We ran DFT (PBEsol) on intermetallic LiCaCd (Imm2) (wavelength: 633, thickness: 10) and found that its CIELAB yellow-blue coordinate b* is 10, its chroma is 10, its integrated solar absorptance A_sol of an optically flat surface is 24 %, its visible light transmission (VLT) at 10 nm film thickness is 54 %, its width of the hyperbolic energy window is 0.00 eV and its reflectance difference between polarizations at 633 nm is 4 points.
We ran PET-MAD, by heating in classical dynamics on Al₃BC₃ (P6₃/mmc) (temperature: 1600) and found that its T_s (first symmetry-changing transition of the MD-averaged structure, universal ML potential) is 450 K.